First-principles data

interstitial H atom in the vicinity of the a-ZrO₂/a-Al₂O₃ interface, 2.8 Å from interface 1 in a-ZrO₂, bonded to 1 O for q = +1 and to 2 Zr for q = -1, EF at the VBM of a-ZrO₂, relative to H₂ molecules by r²SCAN (remark: one site in one model; not checked against measurements) => formation energy of the -1 charge state 3.70 eV
TiNI on N/Ti-terminated TiN(100) by RPBE//rev-vdW-DF2 (remark: the same calculation in rev-vdW-DF2 missed its lab check) => formation energy (reference phases: Ti(s), HI(g), NH₃(g), H₂(g)) -1.04 eV
CF₂ adsorbed on the Cu(111) surface by rev-vdW-DF2 (remark: this method missed its lab check) => ΔE_form with HF, CH₄ and H₂ gases as the energy reference 3.19 eV
SiF₃ surface species on a TaSi₂(101̄2) slab with silicon termination by r2SCAN+rVV10//rev-vdW-DF2 (remark: the same calculation in rev-vdW-DF2 missed its lab check) => ΔE_form with HF, SiH₄ and H₂ gases as the energy reference -4.72 eV
interstitial F in amorphous In-Ga-Zn-O with an In:Ga:Zn atomic ratio of 1:1:4, averaged across sites, EF at the CBM, relative to half the F₂ energy by HSE06 (relaxed in HSE06) (remark: a learned potential made the glass; not checked against measurements) => energy required to form the defect in charge state -1 -3.13 eV
Ru(cyclo[C(CH2CH3)CCHCHCH])(dmpd) adsorbed on Ru(10-15), dmpd: 2,4-dimethylpentadienyl by optB88-vdW//rev-vdW-DF2 (remark: the same calculation in rev-vdW-DF2 missed its lab check) => formation energy relative to Ru(s), CH₄(g) and H₂(g) 9.17 eV
interstitial C near the interface of SiO2 on the polar faces of 4H-SiC, 0.9 Å into the amorphous SiO2 from interface 2, the C face, (000-1), of 4H-SiC against SiO2, bonded to 2 O + 1 Si at charge +1, bonded to 2 O + 2 Si at charge -2, Fermi level at the VBM of 4H-SiC, against graphite by r²SCAN (remark: one site in one model; includes a wider rearrangement of the stack; the defect moves or rebonds away from this site; not converged with the cell's size; not checked against measurements) => formation energy of the -2 charge state 8.63 eV
interstitial O near the interface of amorphous Al2O3 on amorphous InGaZnO4, 1.5 Å into the amorphous InGaZnO4 from interface 1, bonded to 1 O at charge +2, bonded to 1 Al + 1 Ga at charge -2, Fermi level at the VBM of amorphous InGaZnO4, against O2 molecules by HSE (remark: one site in one model; includes a wider rearrangement of the stack; not converged with the cell's size; not checked against measurements) => formation energy of the +1 charge state -0.29 eV
SiN(C(CH₃)(NCH(CH₃)₂))(CH(CH₃)₂)/CoSi(100) (Co/Si-terminated) by rev-vdW-DF2 (remark: this method missed its lab check) => formation energy referenced to gas-phase CH₄, NH₃, SiH₄ and H₂ 4.83 eV
AlHCl surface species on an Al₃Ta(110) slab with aluminum termination by optB88-vdW//rev-vdW-DF2 (remark: the same calculation in rev-vdW-DF2 missed its lab check) => formation energy referenced to solid aluminum and HCl gas -1.78 eV
O interstitial in amorphous Ga-Zn-O (Ga:Zn = 5:1), at a site where it rests at charge 0 as a peroxide ion, with O bonded to Ga at 1.84 Å, and O bonded to Ga at 1.87 Å, Ga at 1.93 Å, Fermi level at the conduction band minimum, against ½O2 by HSE (remark: a learned potential made the glass; not checked against measurements, and a related check on crystals missed; one site in one model) => energy required to form the defect in charge state 0 1.36 eV, energy required to form the defect in charge state -2 -1.93 eV
interstitial H atom in the vicinity of the a-HfO₂/a-InGaZnO₄ interface, 6.8 Å into the amorphous InGaZnO4 from interface 1, bonded to 1 O at charge +1, bonded to 1 O at charge -1, Fermi level at the VBM of amorphous InGaZnO4, against H2 molecules by r²SCAN (remark: one site in one model; the H stays a proton, with its electrons on the stack's own atoms; not checked against measurements) => formation energy of the -1 charge state 2.52 eV
SiOCH(CH2N(CH3)2)(CH3) adsorbed on Ni-terminated δ-Ni2Si(100) (axes b < a < c) by optB88-vdW//rev-vdW-DF2 (remark: the same calculation in rev-vdW-DF2 missed its lab check) => formation energy with gas-phase CH₄, NH₃, H₂O, SiH₄ and H₂ molecules as reference 1.73 eV
CH3C(CH2)(CH3)N adsorbed on Mo(111) by optB88-vdW//rev-vdW-DF2 (remark: the same calculation in rev-vdW-DF2 missed its lab check) => ΔE_form with CH₄, NH₃ and H₂ gases as the energy reference 1.80 eV
F_O in amorphous In-Ga-Zn-O (In:Ga:Zn = 2:3:1), average over sites, Fermi energy at the conduction band bottom, with respect to ½F₂ and ½O₂ by HSE06 (relaxed in HSE06) (remark: a learned potential made the glass; not checked against measurements) => energy required to form the defect in charge state +1 -0.58 eV
interstitial oxygen in low-density amorphous InGaZnO₄ (4.75 g/cm³), at a site where it rests at charge 0 as a peroxide ion, with O bonded to Zn at 2.01 Å, In at 2.25 Å, and O bonded to Ga at 1.90 Å, In at 2.27 Å, Fermi level at the conduction band minimum, against ½O2 by DD-PBE0 (remark: a learned potential made the glass; not checked against measurements, and a related check on crystals missed; a single hole may be bound too weakly; one site in one model; includes a lasting rearrangement of the glass; a lower form of another sort isn't counted) => energy required to form the defect in charge state -1 -0.53 eV
CH₃CHCHC/TiSi(210) (Si termination, lattice parameters b < c < a) by rev-vdW-DF2 (remark: this method missed its lab check) => ΔE_form (ref. CH₄(g) and H₂(g)) 3.45 eV
F interstitial in amorphous In-Ga-O (In:Ga = 2:1), site occupied as fluoride at defect charge -1, F lying 1.98 Å from one Ga and 2.21 and 2.35 Å from two In cations, electron chemical potential at the CBM, ½F₂ reference state by HISS (remark: a learned potential made the glass; not checked against measurements; one site in one model) => energy required to form the defect in charge state -1 -4.16 eV
amorphous Ga-Zn-O (Ga:Zn = 1:5) containing one interstitial O₂ molecule, at a site beside a void where it rests at charge 0 as a triplet O2 molecule, with O bonded to Zn at 2.29 Å, and O bonded to Zn at 2.44 Å, Fermi level at the conduction band minimum, against O2 gas by HISS (remark: a learned potential made the glass; not checked against measurements, and a related check on crystals missed; without dispersion; one site in one model; includes a lasting rearrangement of the glass) => energy required to form the defect in charge state -2 -1.06 eV
N_O in amorphous In-Ga-Zn-O (In:Ga:Zn = 3:1:1), at an O site with original In–O bond lengths of 2.09, 2.12 and 2.15 Å, EF at the CBM, referenced to ½N₂ and ½O₂ by HSE (remark: a learned potential made the glass; not checked against measurements, and a related check on crystals missed; a single hole may be bound too weakly; one site in one model) => energy required to form the defect in charge state 0 4.56 eV
Ti(N(CH3)2)Cl adsorbed on Si-terminated C54-TiSi2(111) by rev-vdW-DF2 (remark: this method missed its lab check) => formation energy w.r.t. Ti(s) + CH₄(g) + NH₃(g) + HCl(g) + H₂(g) -1.39 eV
Al(CH₃) on Al/Sc-terminated Al₃Sc(111) by optB88-vdW//rev-vdW-DF2 (remark: the same calculation in rev-vdW-DF2 missed its lab check) => formation energy relative to Al(s), CH₄(g) and H₂(g) -0.04 eV
V_O near the interface of SiO₂ on Si₀.₅Ge₀.₅(001), Si₀.₅Ge₀.₅ lattice-matched in plane to Si, site with bonds to 2 Si in the amorphous SiO₂ layer, 2.7 Å from interface 1, EF at the top of the Si₀.₅Ge₀.₅ valence band, with respect to O₂ molecules by HISS (remark: one site in one model; not converged with the cell's size; not checked against measurements) => formation energy of the +2 charge state 9.85 eV
CH₃N(C)CHC adsorbed on the Co(0001) surface by RPBE//rev-vdW-DF2 (remark: the same calculation in rev-vdW-DF2 missed its lab check) => ΔE_form with CH₄, NH₃ and H₂ gases as the energy reference 6.51 eV
amorphous In-Zn-O (In:Zn = 2:1) containing one interstitial O₂ molecule, at a site beside a void where it rests at charge 0 as a triplet O2 molecule, with O bonded to no metal, and O bonded to Zn at 2.27 Å, Zn at 2.45 Å, Fermi level at the conduction band minimum, against O2 gas by HSE (remark: a learned potential made the glass; not checked against measurements, and a related check on crystals missed; without dispersion; one site in one model) => energy required to form the defect in charge state 0 1.23 eV, energy required to form the defect in charge state -1 0.94 eV, energy required to form the defect in charge state -2 0.70 eV
atomic C adsorbed on Rh(111) precovered with 6.0 CO per nm², 1.01 nm² cell by optB88-vdW//rev-vdW-DF2 (remark: the same calculation in rev-vdW-DF2 missed its lab check on clean surfaces) => ΔE_form (ref. CH₄(g) and H₂(g)) 1.72 eV, adsorption energy relative to that on the clean surface (positive = destabilized) 0.25 eV
AlH₂(N(CH₃)₃) on RhAl(110), mixed Al/Rh termination by optB88-vdW//rev-vdW-DF2 (remark: the same calculation in rev-vdW-DF2 missed its lab check) => formation energy (reference phases: Al(s), CH₄(g), NH₃(g), H₂(g)) -0.21 eV
CH₃CH(CH₃)NCCHNC(C)CH₃ on Al/Co-terminated CoAl(110) by RPBE//rev-vdW-DF2 (remark: the same calculation in rev-vdW-DF2 missed its lab check) => ΔE_form with CH₄, NH₃ and H₂ gases as the energy reference 10.52 eV
Nb(CH₂)(CH₃) surface species on a NbSi₂(101̄2) slab with silicon termination by RPBE//rev-vdW-DF2 (remark: the same calculation in rev-vdW-DF2 missed its lab check) => formation energy relative to Nb(s), CH₄(g) and H₂(g) 1.35 eV
Mo(HI)(NH)I adsorbed on Mo/N-terminated β-Mo2N(001) by rev-vdW-DF2 (remark: this method missed its lab check; the program warned about an electronic state; some starts fell apart, so it may be short-lived) => formation energy (reference phases: Mo(s), HI(g), NH₃(g), H₂(g)) -2.35 eV
NiO(acac)/Ni(111) adsorption system, acac: acetylacetonate by rev-vdW-DF2 (remark: this method missed its lab check) => formation energy (reference phases: Ni(s), CH₄(g), H₂O(g), H₂(g)) 4.87 eV
hydrogen-occupied oxygen vacancy (one H) in a-In-Ga-Zn-O, metal atomic ratio In:Ga:Zn = 1:3:6, average over sites, Fermi energy at the conduction band bottom, with respect to ½O₂ and ½H₂ by HSE06 (relaxed in HSE06) (remark: a learned potential made the glass; not checked against measurements) => energy required to form the defect in charge state +1 3.41 eV